First-principles data

DFT (PBEsol) run on FeZn₅Te₆ (P3m1, no. 156) finished: net spin moment = 0.31 μB/atom
DFT (r2SCAN) run on K₂Co₂Nb₄O₁₃ (C2/m, no. 12) finished: net spin moment = 0.29 μB/atom
DFT (PBE) run on AgCrS₂ (R3m, no. 160), uniaxial [11̄00] strain of +1.5%, laterally clamped finished: net spin moment = 0.75 μB/atom
DFT (PBE) run on Co₃Cu₃Sn₂ (R3m, no. 160) finished: net spin moment = 0.41 μB/atom